DFT results

crystal; space group; case; theory; remark; result
amorphous oxide with a metal composition of In:Ga:Zn = 5:1:6; -; "Zn atom (bonded to 3 O; to 4 O without the defect; 1.85 Å from the defect) at an O vacancy with one H 2.7 Å away (charge -1; as H on metal; the missing O was bonded to 2 In and 2 Zn; the metals nearest to the vacant site are In at 1.7 Å, Zn at 1.9 Å, In at 2.0 Å, Zn at 2.7 Å and Ga at 3.6 Å)"; HSE06 on r2SCAN geometries; "such values missed their lab check; a learned potential made the glass; it may ionize in a larger cell; metals trap two of the electrons, and in HSE06 such forms are almost never as stable as charge +1"; QCC C_Q for Zn-67 -20.1 MHz
wurtzite AlN; -; Ga_{Al}–Ti_{Al} center, charge 0, spin 1/2, about C1 symmetry, nucleus: Al with 4 N at 1.88 to 1.90 Å, 3.03 Å from the atom with the most spin; HSE06 hybrid DFT; the isotropic part lacks core polarization; "isotropic ²⁷Al HFCC 20.2 MHz; ²⁷Al anisotropic hyperfine constant b (A∥ = a + 2b) 0.87 MHz"
otherwise uncovered (110) surface of AlSb; -; reaction C2H5* + H* → C2H6(g) (recombinative desorption) at two bonded surface atoms (Al-C2H5 and Sb-H), periodic surface cell, 1.61 nm²; transition-state theory on ωB97M-V//r2SCAN+rVV10; r2SCAN+rVV10 missed its lab check on barriers; "decadic logarithm of the kinetic constant for passing over the barrier, k in s⁻¹, at 400 °C 2.2; decadic logarithm of the kinetic constant for passing over the barrier, k in s⁻¹, at 550 °C 4.1; decadic logarithm of the kinetic constant for passing over the barrier, k in s⁻¹, at 700 °C 5.5"
Si2N2O/Si(001); -; "O atom (bonded to 2 Si at 1.59 to 1.60 Å with an angle of 120°; 3.8 Å from the defect's centre; 4.0 Å into the amorphous Si2N2O from the interface) at an N vacancy (charge +1; 0.7 Å into the amorphous Si2N2O from the interface) in a stack"; PBEsol ΔSCF on HSE06 geometries; "atoms' shifts narrowly missed their lab check; one small model of the interface; atoms move off their sites"; "O 1s CLS vs. the same atom with the defect absent 0.38 eV; contribution of initial-state effects to the oxygen 1s XPS shift compared with the same atom without the defect 0.36 eV; contribution of final-state screening to the oxygen 1s XPS shift compared with the same atom without the defect 0.02 eV"
metathesis reaction RuOF4 + Zn(C2H5)2 → RuO(C2H5)F3 + Zn(C2H5)F in the gas phase; -; -; ωB97M-V//ωB97X-D3(BJ) (ωB97X-V for some structures); -; "κ_Eck at 100 °C for the highest-lying TS 1; κ_Eck at 200 °C for the highest-lying TS 1; κ_Eck at 300 °C for the highest-lying TS 1; κ_Eck at 400 °C for the highest-lying TS 1"
GaN(0001) with NH3 adsorbed on a quarter of the first-layer Ga atoms and NH2 on all the others; -; "surface N atom (bonded to 3 H and Ga; donating 2 H bonds to N, donating an H bond to O; 0.1 Å below the adsorbate-free surface's top heavy atom) beside reacted HCOOH (split into CHO2 (with no bond to the surface) and H (on N)), surface coverage 0.95 nm⁻²"; r2SCAN on r2SCAN+rVV10 geometries; "the slab has an unscreened polarization field; other products may be lower"; "Bader effective charge of nitrogen in the ground state -1.41 e; QTAIM charge of N in the presence of the core hole, including the hole's charge -1.36 e"
near-interface interstitial H atom in the Al2O3-on-Al0.25Ga0.75N(0001) stack; -; 4.6 Å into amorphous Al2O3 from interface 2, N face (000-1) of Al0.25Ga0.75N against Al2O3, bonded to 1 O at charge +1 and to 1 Al at charge -1; HSE06 hybrid DFT; "one site in one model; shallow levels aren't counted; its depth differs with its charge"; "thermodynamically stable charge state for EF at the Al0.25Ga0.75N valence band maximum 1 e; stable defect charge state at EF = EC of Al0.25Ga0.75N -1 e"
adsorbate-free W(110); -; band of the rock of CH3 bonded to C (4 modes per cell) at the reacting site after the step Ru(dmbd)(CO)3 → Ru(dmbd)(CO)2* + CO* (dmbd = 2,3-dimethylbutadiene), supercell cross-section 1.1 nm²; rev-vdW-DF2; "such values missed their lab check in r2SCAN+rVV10; the product may have lower forms"; intensity-weighted band center in the harmonic approximation 994 cm^-1
a 5-atom Sb cluster on bare RuAl(110); -; lowest form found, unreacted with the surface; RPBE; the same calculation in r2SCAN+rVV10 missed its lab check; "energy released per atom when isolated adatoms aggregate into the cluster (positive if exothermic) 0.03 eV; reaction energy for cluster(N) → cluster(N−1) + isolated adatom, all adsorbed 0.05 eV; E_bind per atom, free-atom reference (positive = stable) 3.62 eV; energy required to break up into separate 3- and 2-atom clusters on the surface 0.10 eV"
Si; Fd-3m, no. 227; La interstitial at the 90° Shockley partial dislocation, Burgers vector 1/6⟨112⟩, line along ⟨110⟩, glide plane (111), core structure: glide set, with the single-period reconstruction, one defect per 15.4 Å of line; HSE06 on r2SCAN geometries; "the same calculation in r2SCAN missed its lab check; the clean core has a lower form, which was corrected for"; "Eb to the dislocation (Eb > 0 attractive), EF − E_VBM = 0.1 eV 3.31 eV; Eb to the dislocation (Eb > 0 attractive), EF − E_VBM = 0.98 eV 2.50 eV"
F diffusion along the coincidence interface of Mo(110) with Si-terminated 3C-SiC(111); -; 6:5 supercell match, relative rotation 19.5°, with the strain (2.3% and 0.2%) applied to SiC; r2SCAN meta-GGA; "this method missed its lab check; an idealized interface"; "Q = E_f + Em along [-111] (E_f = 0 if no defect must form) 1.44 eV; Q = E_f + Em along [1-12] (E_f = 0 if no defect must form) 1.78 eV; minimum activation energy over directions, referenced to bulk diffusion 0.87 eV; Qgb,min − Q_bulk + E_seg -1.88 eV"
[Ta(C2H2O3)(OH)4]− in water; -; "octahedral, singlet, ligand bound by 1 alcohol O and 1 carboxyl O; ligand, in any protonation state: glycolate"; ωB97M-V/SMD//B3LYP-D4 with 12 explicit outer waters; -; total charge on the outer waters from IAO population analysis -0.28 e
interstitial H near the interface of SiO2 on Si0.75Ge0.25(110) strained to Si; -; 1.3 Å into the amorphous SiO2 from interface 1, bonded to 1 O at charge +1, bonded to 1 Si at charge -1, Fermi level at the VBM of Si0.75Ge0.25, against H2 molecules; HISS; "one site in one model; not checked against measurements"; E^f (q = +1) 0.49 eV
silicon-rich a-SiN:H ([H] = 13 at.%, cell composition Si52N56H16); -; one HF molecule, at the minimum-energy site of one simulation cell, centre 2.36 Å from the closest atom of the guest-free glass, closest contact H···N = 1.64 Å; r2SCAN on r2SCAN+rVV10 geometries; "not checked against measurements; the glass is a bond-switching model; for the intact gas, which may also react with the glass"; E_sol (vs. free gas, < 0 if bound) -0.38 eV
adsorbate-free (100) surface of Si0.5Ge0.5 with p(2×2)-ordered tilted dimers; -; O atom (bonded to 2 O) of intact adsorbed O3, surface coverage 0.82 nm⁻²; HSE06 ΔSCF on r2SCAN+rVV10 geometries; "one random arrangement of the alloy; at best metastable, as a reacted form is lower; less sure, as electrons probably drifted into a level that the hole pulls down"; O 1s core-level binding energy (CLBE, from the surface's pre-adsorption vacuum level, aligned to one measured peak) 538.07 eV
bare Re(0001) substrate; -; ordered monolayer of the carboxylic acid C11H5F17O2 (R-COOH → RCOO* + ½ H2, R = 1H,1H,2H,2H-perfluorodecyl), Γ = 3.05 molecules nm⁻², 1/cell; rev-vdW-DF2; "this kind of calculation missed its lab check; such changes were mostly too negative"; work-function modification Δϕ due to the coating 0.18 eV
baddeleyite-type HfO2; -; F_{O}–Y_{Hf} center, charge -1, spin 1/2, on the O site with 3 Hf at a mean 2.08 Å, about C1 symmetry, nucleus: Hf with 7 O at 2.05 to 2.24 Å, 3.37 Å from the atom with the most spin; PBEsol on HSE06 geometries; "hardly checked against measurements for such a metal; the orbital term is left out, and may be large; the isotropic part lacks core polarization"; "isotropic hyperfine coupling constant of ¹⁷⁷Hf 16.5 MHz; ¹⁷⁷Hf dipolar HFC A_dip (A∥ = A_iso + 2A_dip) -1.17 MHz"
reaction Al(CH3CH(CH2)CH3)3Cl* + NiCl* → Al(CH3CH(CH2)CH3)2Cl* + Ni(CH3CH(CH2)CH3)Cl* on Al-terminated Ni2Al3(10-11); -; -; optB88-vdW//rev-vdW-DF2; "the same calculation in rev-vdW-DF2 missed its lab check; the saddle is only one stage's, and another may be higher; DFT didn't follow the whole path; the saddle is mainly another motion than the bond's breaking"; ΔE‡ from the separately adsorbed reactants 0.71 eV
F-substituted H/4H-SiC(000-1) (one H atop each outermost C, 12.2 H per nm² replaced); -; removal of one surface atom as SiF(g), 0.98 nm^2 surface supercell; r2SCAN+rVV10; "not checked against measurements; a rebuilt layer, which a real surface needn't reach; an upper bound; on the hexagonally stacked one of this polytype's two terraces"; energy cost of removal at the easiest site found, with any ligands abstracted from the surface 7.68 eV
MoSi2; P6_222, no. 180; C40 crystal, shear plane (0001), shear direction [01-10], cell otherwise free to relax; DFT (PBEsol); "not checked against measurements; treated as a metal, though r2SCAN gives it a small gap"; engineering shear strain γm corresponding to the stress maximum 21 %
amorphous oxide with a metal composition of In:Ga:Zn = 4:2:3; -; "O atom (bonded to 2 In and 1 Ga; 2.96 Å from the defect) at an O vacancy with one H 2.7 Å away (charge -1; as H on metal; the missing O was bonded to 1 In, 1 Ga and 1 Zn; the metals nearest to the vacant site are Zn at 1.8 Å, In at 1.8 Å, In at 2.8 Å, In at 2.9 Å and Ga at 3.1 Å)"; HSE06 on r2SCAN geometries; "such values missed their lab check; a learned potential made the glass; metals trap two of the electrons, and in HSE06 such forms are almost never as stable as charge +1"; electric quadrupole coupling constant C_Q of the O-17 nucleus 5.89 MHz
Ni interstitial in a-MgSiO3; -; q = 0 e, averaged over the simulation cells; HSE06 on r2SCAN geometries; "not checked against measurements; a learned potential made the glass; an electronic state is unsure"; barrier for 10 Å migration out of its deepest site 1.48 eV
clean (001) face of TiSi2 in the C54 structure; -; N atom (bonded to 2 C and Zr) of intact adsorbed Zr(NMe2)4, surface coverage 0.64 nm⁻²; r2SCAN ΔSCF on r2SCAN+rVV10 geometries; "not checked against measurements; the thin slab distorts; the surface is metastable, as it has a lower form; a bond of the surface opens"; initial-state part of the N 1s shift (relative to N bonded to 2 C and Zr in gaseous Zr(NMe2)4, after adding the adsorbate-free surface's work function) 0.91 eV
TiAl; P4/mmm, no. 123; free-standing (111) nanofilm (thickness 1.85 nm), 8 atomic layers thick, indices refer to the four-atom unit cell; PBEsol on rescaled r2SCAN geometries; "a lower magnetic state may have been missed; functionals differ widely on its moments"; "highest atom-resolved magnetic moment 0.48 μB; algebraically smallest magnetic moment on any atom (largest moment defined as positive) -0.01 μB; sum of local magnetic moments per 16-atom cell 1.08 μB"
a shorted capacitor of wurtzite AlN (0001) between Pt(111) electrodes; -; 8 cation planes thick, fcc Pt strained to fit the film, abrupt single-domain model, with 2/3 N added for each outermost cation at its top interface, at the top electrode; LDA on r2SCAN+rVV10 geometries; "the same calculation in r2SCAN+rVV10 missed its lab check; an electrode reconstructed; includes any change in the interface's bonding"; ferroelectric modulation of the electron barrier height (polarisation away from minus towards the electrode) 0.48 eV
HfZrO4; Pc, no. 7; Si_{Hf}–V_{O} center, polar orthorhombic phase, Hf and Zr in alternate (001) planes, charge +2, at a 3-fold site of O, C1 symmetry, local vibrational mode: the 2nd highest of 2; r2SCAN meta-GGA; "its lab check passed, but had no case like this; may lie within the host's longitudinal optical band"; "ω_harm 815 cm^-1; harmonic LVM frequency ω with ³⁰Si instead of ²⁸Si as the defect Si atom 807 cm^-1; ¹⁸O-labelled mode wavenumber in the harmonic approximation (label replacing one ¹⁶O at 1.68 Å from the Si of the defect) 807 cm^-1"
zinc-blende ZnS; -; Ag_{Zn}, lowest-energy configuration for each charge state; r2SCAN meta-GGA; not checked against measurements; "lowest eigenvalue of the elastic dipole tensor in charge state 0 (positive for lattice expansion) 0.9 eV; P2 (q = 0), elastic dipole tensor eigenvalue with P1 ≤ P2 ≤ P3 (positive for expansion) 4.2 eV; maximum eigenvalue of the elastic dipole tensor Pij for q = 0 (positive = expansive) 4.2 eV"
amorphous gallium-zinc oxide (1:1 Ga:Zn); -; "O atom (bonded to 2 Ga and 1 Zn; 2.69 Å from the defect) at an O vacancy holding two H (charge 0; as two H on metals; the missing O was bonded to 2 Ga and 1 Zn; nearest metals Ga at 1.8 Å, Ga at 2.1 Å, Zn at 2.1 Å, Ga at 3.5 Å and Zn at 3.7 Å)"; r2SCAN meta-GGA; "such values missed their lab check; a learned potential made the glass"; "electric quadrupole coupling constant C_Q of the O-17 nucleus 4.37 MHz; asymmetry parameter of the nuclear quadrupole interaction 0.80"
amorphous gallium-zinc oxide (1:5 Ga:Zn); -; "Zn atom (bonded to 4 O; 3.84 Å from the defect) (the lower in shift of 2 such) at an O vacancy holding one H (charge -1; as H on metal; the missing O was bonded to 1 Ga and 2 Zn; nearest metals Ga at 1.5 Å, Zn at 1.5 Å, Zn at 1.9 Å, Zn at 3.1 Å and Zn at 3.2 Å)"; r2SCAN meta-GGA; "not checked against measurements; a learned potential made the glass; it may ionize in a larger cell; metals trap two of the electrons, and in HSE06 such forms are almost never as stable as charge +1; without the cell's charged background, about 0.2 eV higher per unit of positive charge; with the core hole its sign may differ"; "initial-state chemical shift of the Zn 1s binding energy from its mean in the defect-free film -0.34 eV; Zn 1s binding energy shift without final-state effects, relative to the same atom in the absence of the defect -0.04 eV"
amorphous indium-zinc oxide (1:5 In:Zn); -; "Zn atom (bonded to 4 O; 3.83 Å from the defect) at an O vacancy (charge 0; the missing O was bonded to 4 Zn; nearest metals Zn at 1.6 Å, Zn at 1.8 Å, Zn at 1.8 Å, Zn at 2.2 Å and Zn at 2.7 Å)"; LAK on r2SCAN geometries; "such values missed their lab check; a learned potential made the glass; it may ionize in a larger cell"; QCC C_Q for Zn-67 16.5 MHz
amorphous oxide with a metal composition of In:Ga:Zn = 4:1:1; -; Ga atom (bonded to 5 O at 1.91 to 2.09 Å), defect-free quenched configuration #5; HSE06 on r2SCAN geometries; "such values missed their lab check; a learned potential made the glass"; ⁷¹Ga QCC (C_Q) -13.4 MHz
alpha-quartz SiO2; -; S_{O}–Zr_{Si} center, total magnetization (μB): 1 for q = +3, 0 for q = +2, metastable minimum for q = +2; HSE06 hybrid DFT; "it has rearranged away from the named sites; an unsure charge correction; one vibration describes it poorly; such values missed their lab check"; "Huang–Rhys factor S for relaxation in charge state +3 from the geometry of charge state +2 69; effective mode energy in charge state +3, one-dimensional +3/+2 configuration coordinate 23 meV; Huang–Rhys factor S for relaxation in charge state +2 from the geometry of charge state +3 48; effective mode energy in charge state +2, one-dimensional +3/+2 configuration coordinate 25 meV; luminescence band width at 0 K for capture of an electron by the defect with charge +3 0.50 eV"